{"compound": "KMgAlSb2", "space_group": "C2/m", "method": "r²SCAN+rVV10 shifted to the HSE06 gap", "long-wavelength refractive index": 2.95, "high-frequency dielectric constant ε∞": 8.72, "refractive index at 589 nm": 3.57, "birefringence in the long-wavelength limit": 0.164, "birefringence Δn at 589 nm": 0.352, "absorption threshold for vertical transitions at α = 1 μm⁻¹ [eV]": 1.48}
{"compound": "NaSrSmCl6", "space_group": "No. 163", "method": "r²SCAN+rVV10 shifted to the HSE06 gap", "long-wavelength refractive index": 1.68, "high-frequency dielectric constant ε∞": 2.81, "refractive index at 589 nm": 1.70, "birefringence in the long-wavelength limit": 0.013, "birefringence Δn at 589 nm": 0.013, "Abbe coefficient": 42}
{"compound": "TlAuSe", "space_group": "Pmma", "method": "r²SCAN+rVV10 shifted to the HSE06 gap", "long-wavelength refractive index": 3.53, "high-frequency dielectric constant ε∞": 12.4, "refractive index at 589 nm": 4.26, "birefringence in the long-wavelength limit": 0.141, "birefringence Δn at 589 nm": 0.521, "absorption threshold for vertical transitions at α = 1 μm⁻¹ [eV]": 1.15}
{"compound": "Ho(C2O4)F·4H2O", "space_group": "No. 15", "method": "r²SCAN+rVV10 shifted to the HSE06 gap", "long-wavelength refractive index": 1.50, "high-frequency dielectric constant ε∞": 2.25, "refractive index at 589 nm": 1.51, "birefringence in the long-wavelength limit": 0.079, "birefringence Δn at 589 nm": 0.083, "Abbe coefficient": 61}
{"compound": "Cs2Zn3PuF12", "space_group": "R-3m", "method": "r²SCAN shifted to the HSE06 gap", "long-wavelength refractive index": 1.52, "high-frequency dielectric constant ε∞": 2.31, "refractive index at 589 nm": 1.53, "birefringence in the long-wavelength limit": 0.028, "birefringence Δn at 589 nm": 0.029, "Abbe coefficient": 56}
{"compound": "Cs2FeTe2", "space_group": "No. 72", "method": "r²SCAN+rVV10 shifted to the HSE06 gap", "long-wavelength refractive index": 2.18, "high-frequency dielectric constant ε∞": 4.76, "refractive index at 589 nm": 2.49, "birefringence in the long-wavelength limit": 0.368, "birefringence Δn at 589 nm": 0.913, "absorption threshold for vertical transitions at α = 1 μm⁻¹ [eV]": 2.41}
{"compound": "Ba2SnO2Se2", "space_group": "No. 139", "method": "r²SCAN shifted to the HSE06 gap", "long-wavelength refractive index": 2.40, "high-frequency dielectric constant ε∞": 5.77, "refractive index at 589 nm": 2.47, "birefringence in the long-wavelength limit": 0.292, "birefringence Δn at 589 nm": 0.333, "absorption threshold for vertical transitions at α = 1 μm⁻¹ [eV]": 1.48}
{"compound": "C10H8Cl2CuN2", "space_group": "C2/c", "method": "r²SCAN+rVV10 shifted to the HSE06 gap", "long-wavelength refractive index": 1.88, "high-frequency dielectric constant ε∞": 3.52, "refractive index at 589 nm": 1.94, "birefringence in the long-wavelength limit": 0.481, "birefringence Δn at 589 nm": 0.550, "Abbe coefficient": 18}
{"compound": "BaHAsO4·H2O", "space_group": "No. 61", "method": "r²SCAN shifted to the HSE06 gap", "long-wavelength refractive index": 1.64, "high-frequency dielectric constant ε∞": 2.69, "refractive index at 589 nm": 1.66, "birefringence in the long-wavelength limit": 0.013, "birefringence Δn at 589 nm": 0.013, "Abbe coefficient": 61, "observed": "BaHAsO4(H2O) (phase not stated): refractive index 1.635 (at 589 nm, single value listed)"}
{"compound": "Lu5Y11O24", "space_group": "No. 1", "method": "r²SCAN shifted to the HSE06 gap", "long-wavelength refractive index": 1.90, "high-frequency dielectric constant ε∞": 3.60, "refractive index at 589 nm": 1.93, "birefringence in the long-wavelength limit": 0.002, "birefringence Δn at 589 nm": 0.002, "Abbe coefficient": 46}
{"compound": "Rb2Cr2UO10", "space_group": "No. 2", "method": "r²SCAN shifted to the HSE06 gap + spin-orbit coupling", "long-wavelength refractive index": 1.87, "high-frequency dielectric constant ε∞": 3.51, "refractive index at 589 nm": 1.93, "birefringence in the long-wavelength limit": 0.085, "birefringence Δn at 589 nm": 0.096, "Abbe coefficient": 20}
{"compound": "BaAl4Se7", "space_group": "Pmn21", "method": "r²SCAN+rVV10 shifted to the HSE06 gap", "long-wavelength refractive index": 2.35, "high-frequency dielectric constant ε∞": 5.53, "refractive index at 589 nm": 2.47, "birefringence in the long-wavelength limit": 0.036, "birefringence Δn at 589 nm": 0.041, "Abbe coefficient": 16}
{"compound": "ordered Zr0.5Ti0.5I3", "space_group": "No. 12", "method": "r²SCAN+U+rVV10 shifted to the HSE06 gap", "long-wavelength refractive index": 2.47, "high-frequency dielectric constant ε∞": 6.09, "refractive index at 589 nm": 2.11, "birefringence in the long-wavelength limit": 0.492, "birefringence Δn at 589 nm": 1.272, "absorption threshold for vertical transitions at α = 1 μm⁻¹ [eV]": 1.50}
{"compound": "YAl2B28", "space_group": "No. 1", "method": "r²SCAN shifted to the HSE06 gap", "long-wavelength refractive index": 3.81, "high-frequency dielectric constant ε∞": 14.6, "refractive index at 589 nm": 3.19, "birefringence in the long-wavelength limit": 0.743, "birefringence Δn at 589 nm": 0.490, "absorption threshold for vertical transitions at α = 1 μm⁻¹ [eV]": 0.54}
{"compound": "WMoTe2Se2", "space_group": "No. 156", "method": "r²SCAN+rVV10 shifted to the HSE06 gap", "long-wavelength refractive index": 3.78, "high-frequency dielectric constant ε∞": 14.3, "refractive index at 589 nm": 4.52, "birefringence in the long-wavelength limit": 0.787, "birefringence Δn at 589 nm": 1.119, "absorption threshold for vertical transitions at α = 1 μm⁻¹ [eV]": 1.49}
{"compound": "CaHf4N6", "space_group": "No. 63", "method": "r²SCAN shifted to the HSE06 gap", "long-wavelength refractive index": 2.81, "high-frequency dielectric constant ε∞": 7.88, "refractive index at 589 nm": 3.12, "birefringence in the long-wavelength limit": 0.219, "birefringence Δn at 589 nm": 0.432, "absorption threshold for vertical transitions at α = 1 μm⁻¹ [eV]": 1.70}